| Formula | Case | Theory | Remark | log10(net TOF / s⁻¹) at 150 °C, without competing reactions | log10(net TOF / s⁻¹) at 250 °C, without competing reactions | log10(net TOF / s⁻¹) at 350 °C, without competing reactions |
|---|---|---|---|---|---|---|
| amorphous HfO2 surface with an OH density of 6.7 nm⁻² | reaction O-H* + HfCl4 → O-HfCl3* + HCl at a full inhibitor layer of butyltrihydroxysilane (bound by Si(nBu)(OH)3 + OH* → SiC4H11O3* + H2O; 4.2 per nm²), 1.19 nm² cell, gas at 10 Pa | transition-state theory on HSE06-D3(BJ)//r2SCAN+rVV10 | not checked against measurements; an unconfirmed saddle; one patch of a glass that a learned potential made; other bonds change too; the reference layer relaxed to a lower form; with estimated vibrations | -5.7 | -4.8 | -4.2 |